DFT results

Q: What does r2SCAN meta-GGA give for LBO (LBO) (space group No. 33)?
A: The mass density is 2.48 g/cm³, the energy relative to competing phases is -2 meV/atom and the E_coh per atom is 6.40 eV/atom.
When it is measured, the density is 2.47 g/cm³ (single crystal).